LuKP<sub>2</sub>S<sub>6</sub> (space group Fdd2) by DFT-r2SCAN → net magnetic moment 0.00 μB/atom
MnZnMg<sub>6</sub>O<sub>8</sub> (space group P4/mmm) by r2SCAN+U → net magnetic moment 0.00 μB/atom
MgAcCsTe<sub>3</sub> (space group Cmcm) by DFT-r2SCAN → net magnetic moment 0.00 μB/atom
KLaW<sub>2</sub>O<sub>8</sub> (potassium lanthanum double tungstate) (space group I-4) by DFT-HSE06 → net magnetic moment 0.00 μB/atom
P<sub>2</sub>Br<sub>4</sub> (diphosphorus tetrabromide) (space group P-1) by r2SCAN+D4 → net magnetic moment 0.00 μB/atom
BaZrF<sub>6</sub> (barium fluorozirconate) (space group P6<sub>3</sub>/m) by r2SCAN+rVV10 → net magnetic moment 0.00 μB/atom
HfGeO<sub>4</sub> (hafnium germanate) (space group I4<sub>1</sub>/a) by DFT-PBE → net magnetic moment 0.00 μB/atom
YPt2Ga (space group P63/mmc) by DFT-PBE → net magnetic moment 0.00 μB/atom
ScMnLi<sub>3</sub>O<sub>3</sub>F<sub>2</sub> (space group P3m1) by r2SCAN+U → net magnetic moment 0.00 μB/atom
BaCu2P4 (space group I4/mmm) by DFT-PBE → net magnetic moment 0.00 μB/atom
PtNiNb (space group P4<sub>2</sub>nm) by DFT-r2SCAN → net magnetic moment 0.00 μB/atom
lepidocrocite (iron(III) oxyhydroxide) (space group Cmcm) by DFT-r2SCAN → net magnetic moment 0.00 μB/atom
VKN<sub>2</sub> (space group Cmce) by DFT-r2SCAN → net magnetic moment 0.00 μB/atom
As<sub>3</sub>S<sub>6</sub>I (space group P-1) by r2SCAN+rVV10 → net magnetic moment 0.00 μB/atom
Cd<sub>4</sub>KP<sub>3</sub> (space group Cmcm) by DFT-r2SCAN → net magnetic moment 0.00 μB/atom
Cr<sub>2</sub>Cd<sub>2</sub>O<sub>5</sub> (space group C2/m) by r2SCAN+U → net magnetic moment 0.00 μB/atom
Cu<sub>2</sub>Ti<sub>3</sub>As<sub>4</sub> (space group R-3m) by DFT-r2SCAN (remark: the magnetic order is undecided) → net magnetic moment 0.04 μB/atom
BaCsF<sub>3</sub> (space group Pnma) by DFT-r2SCAN → net magnetic moment 0.00 μB/atom
ZrS<sub>2</sub>Br<sub>2</sub> (space group C2/m) by r2SCAN+rVV10 → net magnetic moment 0.00 μB/atom
CaGeF<sub>6</sub> (space group Imma) by DFT-r2SCAN → net magnetic moment 0.00 μB/atom
Fe<sub>3</sub>AgO<sub>6</sub> (space group R3) by r2SCAN+U → net magnetic moment 0.30 μB/atom
NaK<sub>2</sub>Sb (space group P4<sub>2</sub>/mmc) by r2SCAN+rVV10 → net magnetic moment 0.00 μB/atom
ZnAuLaGe (space group Cmcm) by DFT-r2SCAN → net magnetic moment 0.00 μB/atom
Cr<sub>5</sub>CuS<sub>8</sub> (space group Cm) by DFT-r2SCAN → net magnetic moment 0.00 μB/atom
AlB2-type lutetium diboride (space group P6/mmm) by DFT-r2SCAN → net magnetic moment 0.00 μB/atom
PtPdNa<sub>4</sub>O<sub>4</sub> (space group Pmmm) by DFT-r2SCAN → net magnetic moment 0.00 μB/atom
post-perovskite manganic oxide (space group Cmcm) by r2SCAN+U → net magnetic moment 0.00 μB/atom
In<sub>4</sub>NiCa (space group Cmcm) by DFT-PBE → net magnetic moment 0.00 μB/atom
MnAcSiF (space group P4/nmm) by DFT-r2SCAN → net magnetic moment 0.00 μB/atom
Sn<sub>2</sub>PbBr<sub>2</sub>F<sub>4</sub> (space group Fmm2) by vdW-DF-cx → net magnetic moment 0.00 μB/atom
Sr<sub>2</sub>Li<sub>11</sub>N<sub>5</sub> (space group Cmmm) by DFT-r2SCAN → net magnetic moment 0.00 μB/atom
MgB<sub>2</sub>ON<sub>2</sub> (space group Cmc2<sub>1</sub>) by DFT-r2SCAN → net magnetic moment 0.00 μB/atom